First-principles data

At the transition-state theory on r²SCAN+rVV10 level, the etch step (*Ge)SiCl3 + Cl(g) → *Ge• + SiCl4(g) (Cl• breaking the last Si-Ge back bond, from the Si side; once the site has reacted with 2 Cl2) on Si0.5Ge0.5(100)-(2×1) surface, each dimer atom capped by one Cl (at a site where one Si atom starts bonded to Cl at 2.07, Cl at 2.07, Cl at 2.09, Cl at 2.68, Ge at 2.55 Å, 1.22 nm² cell) (remark: this method missed its lab check on barriers; includes the strain of a crowded layer; one random arrangement of the alloy; semilocal DFT tends to lower or remove radicals' barriers; without the halogen atom's spin-orbit coupling) shows a lg(r/s⁻¹) per free surface site at 25 °C, starting from the gas at a pressure of 1 Torr of 4.2, a lg(r/s⁻¹) per free surface site at 250 °C, starting from the gas at a pressure of 1 Torr of 4.2 and a lg(r/s⁻¹) per free surface site at 600 °C, starting from the gas at a pressure of 1 Torr of 4.3. At the r2SCAN level, a Zn atom (bonded to 4 O at 1.91 to 2.16 Å) in amorphous oxide with a metal composition of In:Ga:Zn = 2:1:3 (quenched structure 5, no defects) (remark: such values missed their lab check; a learned potential made the glass) shows a ⁶⁷Zn quadrupole coupling constant (C_Q) of 33.2 MHz and a quadrupolar asymmetry of 0.70. At the r²SCAN+rVV10 level, a C atom (bonded to 3 H and N; C-N 1.44 Å) of intact adsorbed SiH(NMe2)3 on clean (001) face of TiSi2 in the C54 structure (coverage 0.64 × 10¹⁴ cm⁻²) (remark: the thin slab distorts; the surface is metastable, as it has a lower form) shows a d_min(C–H) of 1.09 Å, a length of the longest carbon–hydrogen bond of 1.12 Å and a height above the topmost non-hydrogen atom of the adsorbate-free surface of 2.8 Å. According to RPBE//rev-vdW-DF2, the reaction Al(N(CH3)2)3* → Al(N(CH3)2)2* + N(CH3)2* on Al/Ni-terminated NiAl(110) precovered with 3.0 (EtCp) per nm² (1.64 nm² of surface per periodic cell) (remark: it may split as it lands; the layer rearranges into a higher form than its reference, and a lower one may exist; the reactant is unbound in this method, so this means little) has a reaction barrier measured from the adsorbed reactant of 3.63 eV. At the PW6B95-D3(BJ)//ωB97X-D3(BJ) level, the WBr5···CH3SH precursor complex on the gas-phase protolysis pathway to W(CH3S)Br4 + HBr (total electron spin 1/2) (remark: not checked against measurements; strong spin-orbit coupling is left out) shows a H(298 K) − ΣH(free reactants, 298 K) of -75.7 kJ mol⁻¹. At the PBEsol ΔSCF on r²SCAN geometries level, a v_Sc-F_O pair in bixbyite Sc2O3 (charge -2, on the Sc site with 6 O at 2.12 Å, atom: O with 3 Sc at 1.97 to 2.08 Å, 2.4 Å from the defect) (remark: such values missed their lab check) shows an O 1s core-level binding energy shift from the defect-free crystal of -1.14 eV. According to r2SCAN, an In atom (neighbours O at 2.00, 2.03, 2.11 and 2.14 Å; nearest metal In at 3.24 Å; 3.63 Å from the defect) at interstitial H (charge +1; as a hydroxyl; nearest metals Ga at 2.4 Å, Zn at 2.5 Å, Ga at 2.8 Å, Zn at 2.9 Å and Ga at 3.1 Å) in amorphous oxide with a metal composition of In:Ga:Zn = 3:2:1 (remark: such values missed their lab check, which had only other elements; a learned potential made the glass; the sign means little, as η is near 1) has a ¹¹⁵In nuclear quadrupole coupling constant (C_Q) of 408 MHz and a quadrupolar asymmetry of 0.98. According to r2SCAN, interstitial Si at the Si core of the 90° Shockley partial in cubic SiC (space group F-43m, No. 216) (Burgers vector 1/6⟨112⟩, line along ⟨110⟩, glide plane (111), core structure: glide set, with the double-period reconstruction, one defect per 12.3 Å of line) (remark: an electronic state is unsure) has a lowest-energy site to core center distance (q = +2) of 0.8 Å and an excess Voronoi volume of its most stable site in the clean dislocation core, for charge state +2 of 5.1 %. According to HSE06 ΔSCF on r²SCAN+rVV10 geometries, an I atom (bonded to Ti) of intact adsorbed TiI4 on pristine α-Al2O3(0001) (coverage 0.73 × 10¹⁴ cm⁻²) (remark: its lab check passed, but had no case like this; partly dissociated, with a bond stretched by over 18%; at best metastable, as a reacted form is lower; less sure, as electrons probably drifted into a level that the hole pulls down) has an I 3d5/2 BE (vs. E_vac of the adsorbate-free surface, one-point calibration to experiment) of 624.07 eV. According to RPBE//rev-vdW-DF2, SiH4* dissociation to SiH3* + H* on Cl/Rh(211) with 5.6 Cl atoms/nm² (1.07 nm² of surface per periodic cell) (remark: an adsorbed state may be short-lived; only a state on top of the layer, and a chemisorbed one may have been missed; it may split as it lands; no saddle, as the path falls straight to the products; the reactant is unbound in this method, so this means little) has an energy of the highest point on the proposed path relative to the adsorbed reactant of 0.33 eV. According to r²SCAN+rVV10//rev-vdW-DF2, the step MoOF4* + B* → MoOF3* + BF* on Mo(110) with a preadsorbed B coverage of 23.2 nm⁻² (1.12 nm² of surface per periodic cell) (remark: the same calculation in rev-vdW-DF2 missed its lab check on clean surfaces' barriers; the barrier may be too high, as the path starts above the reactants' lowest state; the barrier may be too low, as DFT didn't follow the whole path; DFT didn't follow the whole path) has an ETS − EIS, with the reactants adsorbed separately as the initial state of 1.05 eV. According to r²SCAN on HSE06 geometries, Ga on Zr's site next to Ta on Zr's site in monoclinic ZrO2 (space group P21/c) (charge -1, spin 1/2, about C1 symmetry, nucleus: Zr with 7 O at 2.06 to 2.33 Å, 3.27 Å from the atom with the most spin) has an atomic spin population (Voronoi partitioning) of 0.071 electrons. At the LC-ωPBE-D3(BJ)/SMD//B3LYP-D4 level, the breaking by OH⁻ in the presence of N(CH3)4⁺, in water, of the Si-Si bond of a corner SiF-Si on a ten-atom silicon cage capped with H (a (111)-face cluster model of silicon) (associative mechanism, 3 additional explicit waters, preformed etchant complex at 1 mol/L) (remark: this method missed its lab check; the change with temperature is unreliable) shows a log10 of the pseudo-first-order Eyring rate constant per bond in s⁻¹ at 80 °C and 1 mol/L preassociated etchant of 4.5. According to harmonic transition-state theory on optB88-vdW//rev-vdW-DF2, the reaction Hf(N(CH3)2)3(NH2)(Cp)* + H* → Hf(N(CH3)2)2(NH2)(Cp)* + HN(CH3)2* on Hf/N-terminated HfN(100) (remark: the same calculation in rev-vdW-DF2 missed its lab check on barriers; a much lower path may exist) has a log10(kf/s⁻¹) at 200 °C, per site at unit coverages of -8.1, a log10(kf/s⁻¹) at 300 °C, per site at unit coverages of -4.3, a log10(kf/s⁻¹) at 400 °C, per site at unit coverages of -1.7 and a log10 of the backward rate constant in site⁻¹ s⁻¹ at 300 °C and unit coverages of -3.1. According to HSE06 on r²SCAN geometries, cubic BN (F-43m) with Sn/(Sn+B) = 1.56% (1.3×10²¹ cm⁻³) (regularly spaced neutral dopants, constrained to the pristine r2SCAN cell, no SO coupling) (remark: not checked against measurements) has an electron Fermi energy (EF − Ec) with the donors replaced by host atoms and their electrons compensated by jellium of 0.505 eV. According to HSE06 on r²SCAN geometries, AlAs (F-43m) at a substitutional Se doping level of 6.8×10²⁰ cm⁻³ (As-site dopant fraction x = 3.12%) (regularly spaced neutral dopants, constrained to the pristine r2SCAN cell, no SO coupling) (remark: not checked against measurements) has an εF − εc of 0.327 eV.